First-principles data

Na2MgHgF6 (R3) (+1% uniaxial strain along [1-100]) was studied in DFT (PBEsol) (remark: without LO-TO splitting), where its highest phonon wavenumber at q = 0 (without LO–TO splitting) equals 446 1/cm. Within DFT (PBEsol), ordered Ge0.75Si0.25 (C2/m) is found to have a lowest q = 0 optical phonon frequency ν_opt (minus sign if imaginary) of 62.93 1/cm, a κl,avg (300 K) of 41.54 W/(m K) and a directionally averaged lattice thermal conductivity at 300 K without isotope scattering of 47.27 W/(m K).